Computed values

* hafnium molybdenum arsenide HfMoAs4 in Cm: r2SCAN reflectance at 450 nm 49 %, reflectance at 550 nm 50 %, reflectance at 633 nm 51 %, reflectance at 650 nm 51 %
* C9H11CdClN6O in P-1: r2SCAN with spin–orbit coupling magnitude of the valence-band spin splitting 0.00 meV, α (VB spin splitting) 0.00 eV Å, conduction-band spin splitting 0.00 meV, SOC-induced spin-splitting parameter α (conduction band) 0.00 eV Å
* WMnFe4 intermetallic in F-43m: r2SCAN N(E_F) 0.60 per eV per atom
* Cu10GaAl6 in P-31m: r2SCAN Al NQCC (absolute value) 5.71 MHz, highest ν_NQR(Al) 1.66 MHz
* Y3ZrZn4 in P4/mmm: r2SCAN volume per atom 21.5 Å³ per atom
* Na3Tm2BiS6 in C2/m: r2SCAN average Bader volume per Na atom 9.4 Å³, average Bader volume per Tm atom 14.4 Å³, average Bader volume per Bi atom 21.2 Å³, average Bader volume per S atom 32.1 Å³
* YCuSn intermetallic in P6_3/mmc: r2SCAN average Bader volume per Y atom 16.6 Å³, average Bader volume per Cu atom 18.7 Å³, average Bader volume per Sn atom 30.4 Å³
* Ti8MoGa2 intermetallic in Immm: r2SCAN bare plasma frequency ω_pl 2.08 eV, Fermi-surface rms average of v_F 1.97 ×10⁵ m/s, ρ_0 × λ 24.4 ×10⁻¹⁶ Ω m², minimum plasma frequency 1.00 eV, ω_p,max 2.82 eV, resistivity scaling figure of merit ρλ for the best axis 13.6 ×10⁻¹⁶ Ω m²
* HoRu2P2 in I4/mmm: r2SCAN G 110 GPa, Young's modulus (Y) 274 GPa, Poisson's ratio 0.25, D_calc 9.27 g/cm^3, bulk modulus 180 GPa, A_U 0.23
* MnCo2Ni5 in Fmm2: r2SCAN formation energy from the elements -0.07 eV per atom
* IrCuGaAl intermetallic in Cmme: r2SCAN (remark: metallic, and in good metals electrons carry most of the heat) electronic thermal conductivity LσT at 300 K (Wiedemann–Franz) 32 W/mK, K/G 2.06, longitudinal wave speed c_L 5.38 km s⁻¹, shear-wave speed c_s 2.92 km s⁻¹, average sound speed v_avg 3.26 km s⁻¹, Debye temperature 408 K, minimum lattice thermal conductivity 1.1 W/mK
* nickel rhodium oxide Ni3RhO6 in R-3: r2SCAN+U nearest-neighbour bond length d(Rh–O) 1.93 Å, nearest-neighbour bond length d(Ni–O) 1.96 Å